{"compound": "intermetallic ZrAu4", "space_group": "No. 62", "method": "r²SCAN", "zirconium 4d occupation number per atom": 3.1, "normalized first moment of the occupied Zr 4d projected density of states about EF [eV]": -3.10, "gold 5d occupation number per atom": 9.6, "normalized first moment of the occupied Au 5d projected density of states about EF [eV]": -4.93}
{"compound": "C9H10N4O2S", "space_group": "No. 2", "method": "r2SCAN+rVV10", "carbon 2p occupation number per atom": 2.7, "C 2p-band center vs. VBM (occupied states) [eV]": -5.41, "hydrogen 1s occupation number per atom": 0.6, "H 1s-band center vs. VBM (occupied states) [eV]": -6.55, "oxygen 2p occupation number per atom": 4.4, "O 2p-band center vs. VBM (occupied states) [eV]": -4.29}
{"compound": "Sr4InSi3 (strontium indium silicide)", "space_group": "No. 25", "method": "r²SCAN", "indium 5s occupation number per atom": 1.4, "normalized first moment of the occupied In 5s projected density of states about EF [eV]": -5.44, "indium 5p occupation number per atom": 2.8, "normalized first moment of the occupied In 5p projected density of states about EF [eV]": -1.69, "silicon 3p occupation number per atom": 3.6, "normalized first moment of the occupied Si 3p projected density of states about EF [eV]": -2.09}
{"compound": "InGaSnO5", "space_group": "P2/m", "method": "r²SCAN", "oxygen 2p occupation number per atom": 5.0, "O 2p-band center vs. VBM (occupied states) [eV]": -2.16}
{"compound": "MoCo2Ge3 (molybdenum cobalt germanide)", "space_group": "No. 26", "method": "r²SCAN", "molybdenum 4d occupation number per atom": 5.5, "normalized first moment of the occupied Mo 4d projected density of states about EF [eV]": -2.23, "cobalt 3d occupation number per atom": 7.9, "normalized first moment of the occupied Co 3d projected density of states about EF [eV]": -1.92, "germanium 4s occupation number per atom": 1.4, "normalized first moment of the occupied Ge 4s projected density of states about EF [eV]": -8.79}
{"compound": "intermetallic Mg3Zn2In2", "space_group": "No. 12", "method": "r²SCAN", "zinc 3d occupation number per atom": 10, "normalized first moment of the occupied Zn 3d projected density of states about EF [eV]": -7.70, "indium 5s occupation number per atom": 1.6, "normalized first moment of the occupied In 5s projected density of states about EF [eV]": -5.48, "indium 5p occupation number per atom": 3.1, "normalized first moment of the occupied In 5p projected density of states about EF [eV]": -2.90}
{"compound": "intermetallic HfPt5", "space_group": "No. 65", "method": "r²SCAN", "hafnium 5d occupation number per atom": 2.9, "normalized first moment of the occupied Hf 5d projected density of states about EF [eV]": -3.96, "platinum 5d occupation number per atom": 9.0, "normalized first moment of the occupied Pt 5d projected density of states about EF [eV]": -3.51}
{"compound": "Ba3AgSi2O8", "space_group": "No. 12", "method": "r²SCAN", "oxygen 2p occupation number per atom": 5.3, "O 2p-band center vs. VBM (occupied states) [eV]": -2.16}
{"compound": "B5H9", "space_group": "No. 107", "method": "r2SCAN+rVV10", "boron 2p occupation number per atom": 2.4, "B 2p-band center vs. VBM (occupied states) [eV]": -2.82, "hydrogen 1s occupation number per atom": 0.8, "H 1s-band center vs. VBM (occupied states) [eV]": -3.36}
{"compound": "Cs2NbTe3", "space_group": "Cmcm", "method": "r2SCAN+rVV10", "tellurium 5p occupation number per atom": 4.7, "Te 5p-band center vs. VBM (occupied states) [eV]": -2.26}
{"compound": "Cu3ZnTe4", "space_group": "P-43m", "method": "r²SCAN", "copper 3d occupation number per atom": 9.7, "normalized first moment of the occupied Cu 3d projected density of states about EF [eV]": -2.74, "zinc 3d occupation number per atom": 10, "normalized first moment of the occupied Zn 3d projected density of states about EF [eV]": -7.30, "tellurium 5s occupation number per atom": 1.9, "normalized first moment of the occupied Te 5s projected density of states about EF [eV]": -11.23}
{"compound": "LiFe(SO4)(OH)", "space_group": "P21/c", "method": "r2SCAN+U", "oxygen 2p occupation number per atom": 5.0, "O 2p-band center vs. VBM (occupied states) [eV]": -4.87}
{"compound": "Cs3Cm(PO4)2", "space_group": "No. 164", "method": "r²SCAN", "phosphorus 3p occupation number per atom": 1.1, "P 3p-band center vs. VBM (occupied states) [eV]": -5.08, "oxygen 2p occupation number per atom": 5.0, "O 2p-band center vs. VBM (occupied states) [eV]": -2.76}
{"compound": "intermetallic Ag3Au4In2", "space_group": "No. 12", "method": "r²SCAN", "indium 5p occupation number per atom": 2.5, "normalized first moment of the occupied In 5p projected density of states about EF [eV]": -3.85}
{"compound": "intermetallic Sc4NiPd2Zn", "space_group": "No. 166", "method": "r²SCAN", "zinc 3d occupation number per atom": 9.9, "normalized first moment of the occupied Zn 3d projected density of states about EF [eV]": -7.39}
{"compound": "intermetallic Sc4CoZn", "space_group": "No. 216", "method": "r²SCAN", "scandium 3d occupation number per atom": 2.0, "normalized first moment of the occupied Sc 3d projected density of states about EF [eV]": -1.29, "cobalt 3d occupation number per atom": 8.0, "normalized first moment of the occupied Co 3d projected density of states about EF [eV]": -1.70, "zinc 3d occupation number per atom": 9.9, "normalized first moment of the occupied Zn 3d projected density of states about EF [eV]": -7.12}
{"compound": "La2CoGaC (lanthanum cobalt gallium carbide)", "space_group": "No. 123", "method": "r²SCAN", "gallium 4s occupation number per atom": 1.3, "normalized first moment of the occupied Ga 4s projected density of states about EF [eV]": -5.88, "gallium 4p occupation number per atom": 2.0, "normalized first moment of the occupied Ga 4p projected density of states about EF [eV]": -1.34, "carbon 2p occupation number per atom": 3.3, "normalized first moment of the occupied C 2p projected density of states about EF [eV]": -2.91}
{"compound": "intermetallic Y5Ni2In", "space_group": "No. 140", "method": "r²SCAN", "yttrium 4d occupation number per atom": 2.0, "normalized first moment of the occupied Y 4d projected density of states about EF [eV]": -1.58, "nickel 3d occupation number per atom": 8.9, "normalized first moment of the occupied Ni 3d projected density of states about EF [eV]": -1.91, "indium 5s occupation number per atom": 1.2, "normalized first moment of the occupied In 5s projected density of states about EF [eV]": -5.76}
{"compound": "intermetallic Ti2RhGa2", "space_group": "No. 127", "method": "r²SCAN", "titanium 3d occupation number per atom": 2.8, "normalized first moment of the occupied Ti 3d projected density of states about EF [eV]": -1.77, "rhodium 4d occupation number per atom": 8.3, "normalized first moment of the occupied Rh 4d projected density of states about EF [eV]": -2.70, "gallium 4s occupation number per atom": 1.1, "normalized first moment of the occupied Ga 4s projected density of states about EF [eV]": -7.20}
{"compound": "intermetallic Ba3Zn2Bi4", "space_group": "No. 12", "method": "r2SCAN+rVV10", "bismuth 6p occupation number per atom": 4.4, "normalized first moment of the occupied Bi 6p projected density of states about EF [eV]": -2.21}
{"compound": "Sr3V2O3S4", "space_group": "No. 173", "method": "r²SCAN", "vanadium 3d occupation number per atom": 3.3, "V 3d-band center vs. VBM (occupied states) [eV]": -3.59, "oxygen 2p occupation number per atom": 4.9, "O 2p-band center vs. VBM (occupied states) [eV]": -4.73, "sulfur 3p occupation number per atom": 5.0, "S 3p-band center vs. VBM (occupied states) [eV]": -2.85}
{"compound": "Sc3RuB7", "space_group": "Cmcm", "method": "r²SCAN", "scandium 3d occupation number per atom": 1.8, "normalized first moment of the occupied Sc 3d projected density of states about EF [eV]": -2.94, "ruthenium 4d occupation number per atom": 7.0, "normalized first moment of the occupied Ru 4d projected density of states about EF [eV]": -3.91, "boron 2p occupation number per atom": 2.6, "normalized first moment of the occupied B 2p projected density of states about EF [eV]": -4.48}
{"compound": "Ti15NbO32", "space_group": "P-4m2", "method": "r2SCAN+U", "titanium 3d occupation number per atom": 1.9, "normalized first moment of the occupied Ti 3d projected density of states about EF [eV]": -6.29, "niobium 4d occupation number per atom": 2.5, "normalized first moment of the occupied Nb 4d projected density of states about EF [eV]": -7.15, "oxygen 2p occupation number per atom": 4.9, "normalized first moment of the occupied O 2p projected density of states about EF [eV]": -5.50}
{"compound": "intermetallic La2Mg16Pd", "space_group": "No. 160", "method": "r²SCAN", "lanthanum 5d occupation number per atom": 3.0, "normalized first moment of the occupied La 5d projected density of states about EF [eV]": -1.17, "lanthanum 4f occupation number per atom": 0.1, "normalized first moment of the occupied La 4f projected density of states about EF [eV]": -0.88, "palladium 4d occupation number per atom": 9.6, "normalized first moment of the occupied Pd 4d projected density of states about EF [eV]": -2.61}